DFT results

We ran DFT-PBEsol on Sn2FeNbO6 in P4/mmm (at 1.5 GPa) and found that its change in cell volume is -0.994 %.

When TaCo3 in R-3m (at 15 GPa) is calculated with DFT-PBEsol, the change in cell volume is -4.780 %.

We ran DFT-PBEsol on Au2Bi in P63/mmc (P = 1 GPa) and found that its change in cell volume is -0.897 %.

When Sr2IrNiO6 in I4/m (at 16 GPa) is calculated with DFT-PBE (remark: doubtful), the change in cell volume is -8.986 %.

We ran DFT (r2SCAN) on SrAl2TiO6 in R32 (P = 3 GPa) and found that its change in cell volume is -1.679 %.

We ran DFT (LDA) on ScBiAl2O6 in I-42m (P = 5 GPa) and found that its change in cell volume is -2.155 %.

When Pb5C3Ge2 in P3m1 (P = 1.5 GPa) is calculated with rev-vdW-DF2, the change in cell volume is -2.760 %.

We ran DFT (r2SCAN) on HfWO5 in I4mm (P = 8 GPa) and found that its change in cell volume is -5.825 %.